First-principles data

Task: estimate the r2SCAN result for the Zn-Ga-Al compound Zn3Ga3Al2 (No. 2).
Answer: spectral width of the indefinite-permittivity range 0.00 eV and average interband contribution to Im(ε) in the 800–2500 nm range 80

Task: estimate the r²SCAN+rVV10 result for CsLaFeZr6Cl18 (No. 163).
Answer: splitting of the top two valence bands 0.00 eV